Calculated properties

Calculations on the vapor-phase ligand metathesis of RuF5 with SiH2I2 giving RuF4I and SiH2FI with PW6B95-D3(BJ)//ωB97X-D3(BJ) (remark: not checked against measurements; DFT didn't confirm the whole path) yield an enthalpy of TS 3 of 3 at 298 K relative to the separated reactants, quartet surface of -74.9 kJ mol⁻¹. With r2SCAN ΔSCF on r2SCAN+rVV10 geometries, we obtain for a C atom (bonded to 3 H and C; one of 3 alike) of intact adsorbed tBuCOOH on clean Co(0001) surface (coverage 1.19 × 10¹⁴ cm⁻²) (remark: not checked against measurements) an initial-state part of the C 1s shift (relative to C bonded to 3 H and C in gaseous tBuCOOH, a mean over 3 such atoms, after adding the adsorbate-free surface's work function) of 1.39 eV. With HSE06 on r2SCAN geometries, we obtain for a Ga atom (bonded to 4 O; 2.67 Å from the defect) at an O vacancy with one H 2.6 Å away (charge -1; as H on metal; the missing O was bonded to 2 In and 1 Ga; the metals nearest to the vacant site are Ga at 1.6 Å, In at 1.9 Å, In at 2.0 Å, Ga at 3.6 Å and In at 3.7 Å) in amorphous indium-gallium oxide (1:1 In:Ga) (remark: such values missed their lab check; a learned potential made the glass; metals trap two of the electrons, and in HSE06 such forms are almost never as stable as charge +1) a nuclear quadrupole coupling constant C_Q of ⁷¹Ga of -23.0 MHz. With G0W0@ωB97X-D3(BJ)//ωB97X-D3(BJ), we obtain for gaseous PCl5 (name: phosphorus pentachloride) an electron binding energy of occupied level 7, numbered downward from the highest with degenerate levels taken together of 14.2 eV, an electron binding energy of occupied level 8, numbered downward from the highest with degenerate levels taken together of 16.2 eV and an electron binding energy of occupied level 9, numbered downward from the highest with degenerate levels taken together of 16.6 eV. With LAK ΔSCF on r2SCAN geometries, we obtain for a Ga atom (neighbours O at 1.86, 1.90, 1.93, 2.00 and 2.05 Å; nearest metal In at 3.10 Å) in In-Ga-Zn oxide (amorphous, 3:1:1 metal atomic ratio) (pristine structure from quench run 5) (remark: not checked against measurements; a learned potential made the glass) a XPS chemical shift ΔEb of the Ga 2p level relative to its mean in the defect-free film of 0.09 eV. With r2SCAN+rVV10//rev-vdW-DF2, we obtain for the reaction NH3* → NH2* + H* on Ir(211) precovered with 1.8 CH2CHCH2 per nm² (1.09 nm² cell) (remark: the same calculation in rev-vdW-DF2 missed its lab check on clean surfaces' barriers) a reaction barrier measured from the adsorbed reactant of 0.99 eV, a reverse activation energy relative to the separately adsorbed products of 1.76 eV and a difference in gas-referenced transition-state energy between the covered and clean surfaces (covered − clean) of 0.45 eV. With RPBE//rev-vdW-DF2, we obtain for the dissociation of adsorbed HF into adsorbed F and H on Al/Ru-terminated RuAl(110) a reaction barrier measured from the adsorbed reactant of 0.32 eV and a TS energy vs. gas-phase reactant of 0.27 eV. With DFT-PBEsol, we obtain for polar orthorhombic (Pca21) HfO2 with La on 6.25% of the cation sites and compensating vacancies on 1.56% of the O sites ((001) film at -1% biaxial strain, one quasi-random Hf30La2O63 cell, lowest unconstrained path found for polarization reversal in 32 formula units) (remark: not checked against measurements) a ferroelectric switching barrier of 31.5 meV per formula unit. Calculations on Co on Al's site in wurtzite AlN (space group P63mc) (charge 0, spin 2, about Cs symmetry, nucleus: Al with 4 N at 1.89 to 1.90 Å, 3.11 Å from the atom with the most spin, mean of 2 alike) with DFT-HSE06 (remark: the isotropic part lacks core polarization) yield an aluminum-27 A-tensor principal value closest to zero of 2.53 MHz, an intermediate-magnitude principal component of A(²⁷Al) of 3.05 MHz and a principal ²⁷Al hyperfine coupling of largest magnitude of 5.08 MHz. Calculations on a free-standing 1.13 nm thick (112) film of NbAs (space group I41md) (10 atomic layers, unlike faces with the top one Nb-terminated, with 3.2 Cl atoms/nm² adsorbed in an ordered layer on the top face) with RPBE on rescaled r2SCAN geometries (remark: functionals differ widely on its moments; another spin state competes) yield a maximum magnetic moment per atomic site of 0.46 Bohr magnetons, a lowest signed atom-resolved magnetic moment (positive along the largest moment) of -0.01 Bohr magnetons and a sum of local magnetic moments per 21-atom cell of 0.81 Bohr magnetons. Calculations on a C atom (in C2H5Ga; bonded to 2 H, C and Ga) of the adsorbed product of the step O-H* + O-GaEt2* → (O)2GaEt* + C2H6 (earlier: GaEt3 binds at O-H and loses Et as C2H6) on hydroxylated β-Ga2O3(010) (5.8 terminal OH/nm², 5.8 bridging OH/nm²) (coverage 0.73 × 10¹⁴ cm⁻²) with HSE06 ΔSCF on r2SCAN+rVV10 geometries (remark: not checked against measurements; the product may have lower forms) yield a ΔBE(C 1s) relative to C bonded to 2 H, C and Ga in gaseous GaEt3 of -0.88 eV. With HSE06 ΔSCF on r2SCAN geometries, we obtain for a Zn atom (neighbours O at 1.96, 2.07, 2.14 and 2.16 Å; H at 1.82 Å; nearest metal Zn at 2.96 Å; 1.82 Å from the defect) at two interstitial H from a split H2 (charge 0; as one H on metal and a hydroxyl; the metals nearest to either H are Zn at 1.8 Å, In at 2.0 Å, Zn at 2.5 Å, In at 2.6 Å and In at 2.6 Å) in amorphous indium-zinc oxide (2:1 In:Zn) (remark: not checked against measurements; a learned potential made the glass) a XPS chemical shift ΔEb of the Zn 2p level relative to its mean in the defect-free film of 0.10 eV. With HSE06 (partly with r2SCAN force constants) + T-matrix and Boltzmann transport, we obtain for a substitutional Nb impurity at the Ga site (NbGa) in zinc-blende GaAs (q = +1, 1 unpaired spin, without phonon-carrier scattering) (remark: the same calculation in r2SCAN missed its lab check on dopants that give free carriers; the defect's scattering is probably a little low; leaves out scattering by the defect's spin or reorientation; from a small supercell, whose images affect the defect strongly) a defect concentration giving ΔκL/κL,0 = −10% at 300 K of 1.1e+19 per cm³ and a defect concentration giving ΔκL/κL,0 = −50% at 300 K of 1.7e+20 per cm³. With r2SCAN molecular dynamics, we obtain for the recoil ejection of SiO from the surface of 2×1 reconstructed Si0.5Ge0.5(100) surface, each dimer atom bearing one H, with O added at a density of 19.6 per square nanometre (kick along the outward normal to the group SiO as a whole with ligands that it shared with its neighbours, which has 2 Si-O, 1 Si-Ge and 1 O-Si bonds to the surface and whose Si lies 4.75 Å below the highest atom, 1.22 nm² cell at 0 K, one trajectory after a recoil of 16.37 eV) (remark: may be off, as the trajectory didn't conserve energy well) an E_kin,⊥(SiO) at t = 121.59 fs of 0.57 eV, an E_kin,⊥(SiO) at t = 154.59 fs of 0.43 eV, an E_kin,⊥(SiO) at t = 192.09 fs of 0.41 eV, an E_kin,⊥(SiO) at t = 229.59 fs of 0.42 eV and an E_kin,⊥(SiO) at t = 265.59 fs of 0.43 eV. Calculations on the reaction Si-Si + H2S → Si-SH + H-Si of one molecule with one Si-Si bond in hydrogenated amorphous silicon, with 10% H (modelled as H12Si108) (at one 2.39 Å bond picked for a low transition state, with the attacked Si bonded to 4 Si, and the leaving Si to 4 Si at angles of 94°, 120° and 124° to the bond, in the product) with r2SCAN+rVV10 (remark: a learned potential made the glass) yield a r(Si_attacked···Si_leaving) of 3.19 Å, a distance between the attacked Si and the S of the molecule of 2.19 Å, a separation between the incoming molecule's S and the transferred H of 2.58 Å and a Si···H distance (leaving atom to transferred atom) of 1.50 Å. With harmonic transition-state theory on optB88-vdW//rev-vdW-DF2, we obtain for the reaction Rh(C2H4)2(acac)* → Rh(C2H4)2* + acac* on Rh(211) precovered with 7.9 O per nm² (1.78 nm² cell, acac: acetylacetonate) (remark: the same calculation in rev-vdW-DF2 missed its lab check on clean surfaces' barriers; the surface itself rearranges; the barrier may be too high, as the path starts above the reactants' lowest state; the saddle has no imaginary mode on a rigid slab; the layer rearranges into a higher form than its reference, and a lower one may exist; DFT didn't follow the whole path; may be too fast, as any rise to the separated fragments isn't counted) a log10 k_fwd (s⁻¹) at 200 °C of -3.3, a log10 k_fwd (s⁻¹) at 300 °C of -0.5 and a log10 k_fwd (s⁻¹) at 400 °C of 1.5.